Within GGA-PBEsol, ordered Mg0.25Cd0.5Zn0.25O (space group Amm2, no. 38) is found to have a hole mass (harmonic mean over directions) of 0.254 m_e. Within revPBE+D3(BJ), cadmium indium aluminum oxide (CdInAlO4) (space group R3m, no. 160) (+2% uniaxial strain along [0001]) is found to have a hole mass (harmonic mean over directions) of 2.759 m_e. Within GGA-PBE, ordered LaAl0.5Ga0.5O3 (space group R-3, no. 148) (at 5 GPa) (remark: doubtful) is found to have a hole mass (harmonic mean over directions) of 1.652 m_e. potassium lanthanum zirconium oxide (KLaZr2O6) (space group P4/mmm, no. 123) was studied in PBEsol+U (remark: doubtful), where its hole mass (harmonic mean over directions) equals 1.582 m_e. Within GGA-PBE, RbO4Cl (space group F-43m, no. 216) (+2.4% biaxial strain in the (001) plane, other dimensions held) (remark: doubtful) is found to have a hole mass (harmonic mean over directions) of 3.681 m_e. HfWO5 (space group Pmn21) was studied in GGA-PBEsol (remark: doubtful), where its hole mass (harmonic mean over directions) equals 1.443 m_e. yttrium scandium indium nitride (Y3Sc2In3N8) (space group Pm, no. 6) (+1.5% uniaxial strain along [010]) was studied in GGA-PBE (remark: doubtful), where its hole mass (harmonic mean over directions) equals 2.674 m_e. LaPb2TaO6 (space group C2/m) (+2.4% biaxial strain in the (001) plane) was studied in r²SCAN, where its hole mass (harmonic mean over directions) equals 0.831 m_e and its mean in-plane stress, positive in tension equals 2.986 GPa. titanium ruthenium oxide (TiRuO3) (space group R3c, no. 161) was studied in DFT-LDA, where its hole mass (harmonic mean over directions) equals 0.883 m_e. α-TiNBr (space group Pmmn, no. 59) was studied in LDA+U (remark: doubtful), where its hole mass (harmonic mean over directions) equals 0.376 m_e. Within GGA-PBEsol, a sheet of lead tin sulfide (PbSnS2) (+0.75% biaxial strain in its plane) is found to have a hole mass (harmonic mean over directions) of 0.429 m_e. Within DFT-LDA, ordered Sn0.25Ge0.75Se (space group Pm, no. 6) (+1.5% biaxial strain in the (001) plane) is found to have a hole mass (harmonic mean over directions) of 0.532 m_e, an energy relative to the unstrained cell of 3.270 meV/atom and a mean in-plane stress, positive in tension of 1.480 GPa. YNbO4 (space group Cmmm) (at 3 GPa) was studied in LAK, where its hole mass (harmonic mean over directions) equals 2.242 m_e. copper chromium oxide (CuCrO2) (space group C2/m, no. 12) (+0.5% biaxial strain in the (001) plane) was studied in GGA-PBEsol (remark: doubtful), where its hole mass (harmonic mean over directions) equals 2.627 m_e. Within GGA-PBEsol, ordered Ge0.125Si0.875C (space group Pm, no. 6) is found to have a hole mass (harmonic mean over directions) of 0.689 m_e, a shear modulus (Hill average) of 180.8 GPa, a Young's modulus (Hill average) of 424.7 GPa, a Poisson's ratio (Hill average) of 0.175 and a Vickers hardness (empirical estimate) of 27.29 GPa. ordered W0.5Mo0.5Se1.75Te0.25 (space group P3m1, no. 156) was studied in GFN1-xTB (tight binding) (remark: doubtful: it relaxed to a cell whose proportions differ from the given one's by over 8%), where its hole mass (harmonic mean over directions) equals 0.729 m_e, its shear modulus (Hill average) equals 34.01 GPa, its Young's modulus (Hill average) equals 84.24 GPa, its elastic constant C11 equals 156.1 GPa and its elastic constant C12 equals 18.70 GPa.